{"compound": "SrTiO3(001) (tetragonal, SrO-terminated), bare before adsorption of 7.4 HBr per nm²", "system": "A = 1.21 nm² per surface cell", "method": "r2SCAN+rVV10", "remark": "a rebuilt layer, which a real surface needn't reach", "mean Bader atomic charge q_B of added Br bonded to 2 neighboring Sr, one or more of them over 0.6 Å higher than the Br [e]": -0.79, "⟨d(Br–Sr)⟩ for added Br with 2-fold Sr coordination and at least one bonded Sr more than 0.6 Å above it [Å]": 3.039}
{"compound": "initially clean Al(100) after adsorption of 0.8 S atoms per nm²", "system": "A = 1.27 nm² per surface cell", "method": "r2SCAN+rVV10", "mean Bader charge of added S bonded to 3 Al [e]": -1.60, "mean length of the S-Al bonds formed by added S with Al coordination number 3 [Å]": 2.367}